{"compound": "MnIrO4", "space_group": "I4_1md, #109", "system": "gap: own, wavelength: 365, period: 100, width: 30, height: 150", "method": "r2SCAN+rVV10, with independent particles", "n (film, λ = 365 nm)": 2.53, "extinction coefficient κ of the film at a wavelength of 365 nm": 1.16}
{"compound": "Ho6ErS8", "space_group": "Fm-3m, #225", "system": "gap: HSE06, wavelength: 365, period: 100, width: 30, height: 150", "method": "PBEsol, with independent particles", "n (film, λ = 365 nm)": 2.45, "extinction coefficient κ of the film at a wavelength of 365 nm": 0.73}
{"compound": "LaNiTeO6", "space_group": "C2, #5", "system": "gap: own, wavelength: 365, period: 100, width: 30, height: 150", "method": "r2SCAN, with independent particles", "n (film, λ = 365 nm)": 2.29, "extinction coefficient κ of the film at a wavelength of 365 nm": 0.38}
{"compound": "half-Heusler MgPdSb", "system": "gap: HSE06, wavelength: 365, period: 100, width: 30, height: 150", "method": "PBEsol, with independent particles", "n (film, λ = 365 nm)": 2.87, "extinction coefficient κ of the film at a wavelength of 365 nm": 2.97}
{"compound": "Ti3BiTe", "space_group": "P4/nmm", "system": "gap: HSE06, wavelength: 365, period: 100, width: 30, height: 150", "method": "r2SCAN, with independent particles", "n (film, λ = 365 nm)": 2.73, "extinction coefficient κ of the film at a wavelength of 365 nm": 2.57}
{"compound": "Ba11Cd8Bi14", "space_group": "C2/m", "system": "gap: HSE06, wavelength: 365, period: 100, width: 30, height: 150", "method": "PBEsol, with independent particles", "n (film, λ = 365 nm)": 2.27, "extinction coefficient κ of the film at a wavelength of 365 nm": 2.86}
{"compound": "BaMn2As2", "space_group": "I4/mmm, #139", "system": "gap: G0W0, wavelength: 365, period: 100, width: 30, height: 150", "method": "r2SCAN with the gap of VASP's G₀W₀@r2SCAN, with independent particles", "n (film, λ = 365 nm)": 2.82, "extinction coefficient κ of the film at a wavelength of 365 nm": 2.08}
{"compound": "MgBe2As2", "space_group": "P-3m1, #164", "system": "gap: own, wavelength: 365, pitch: 164, height: 292", "method": "r2SCAN, with independent particles", "n (film, λ = 365 nm)": 4.62, "extinction coefficient κ of the film at a wavelength of 365 nm": 0.32}
{"compound": "Sc6As5Te", "space_group": "C2/m, #12", "system": "gap: HSE06, wavelength: 365, period: 100, width: 30, height: 150", "method": "PBEsol, with independent particles", "n (film, λ = 365 nm)": 2.91, "extinction coefficient κ of the film at a wavelength of 365 nm": 2.31}
{"compound": "V2Cu", "space_group": "I4/mmm, #139", "system": "gap: HSE06, wavelength: 365, period: 100, width: 30, height: 150", "method": "r2SCAN, with independent particles", "n (film, λ = 365 nm)": 2.63, "extinction coefficient κ of the film at a wavelength of 365 nm": 3.25}
{"compound": "Y2CH", "space_group": "R-3m, #166", "system": "gap: HSE06, wavelength: 365, period: 100, width: 30, height: 150", "method": "PBEsol, with independent particles", "n (film, λ = 365 nm)": 2.46, "extinction coefficient κ of the film at a wavelength of 365 nm": 1.88}
{"compound": "Ba5Ag2Bi", "space_group": "I4/mcm, #140", "system": "gap: HSE06, wavelength: 365, period: 100, width: 30, height: 150", "method": "r2SCAN, with independent particles", "n (film, λ = 365 nm)": 1.73, "extinction coefficient κ of the film at a wavelength of 365 nm": 1.94}
{"compound": "YBiCr2O8", "space_group": "F222, #22", "system": "gap: own, wavelength: 365, period: 100, width: 30, height: 150", "method": "r2SCAN+U, with independent particles", "n (film, λ = 365 nm)": 2.50, "extinction coefficient κ of the film at a wavelength of 365 nm": 0.41}
{"compound": "Ca2Co4Ge3P", "space_group": "P4mm", "system": "gap: HSE06, wavelength: 365, period: 100, width: 30, height: 150", "method": "PBEsol, with independent particles", "n (film, λ = 365 nm)": 2.16, "extinction coefficient κ of the film at a wavelength of 365 nm": 2.46}
{"compound": "CdInSbTe", "space_group": "R3m, #160", "system": "gap: G0W0, wavelength: 365, period: 100, width: 30, height: 150", "method": "r2SCAN+rVV10 with the gap of G₀W₀@r2SCAN, with independent particles", "n (film, λ = 365 nm)": 3.27, "extinction coefficient κ of the film at a wavelength of 365 nm": 1.46}
{"compound": "ErMgTl", "space_group": "P-62m, #189", "system": "gap: HSE06, wavelength: 365, period: 40, width: 12, height: 150", "method": "r2SCAN, with independent particles", "n (film, λ = 365 nm)": 1.94, "extinction coefficient κ of the film at a wavelength of 365 nm": 2.97}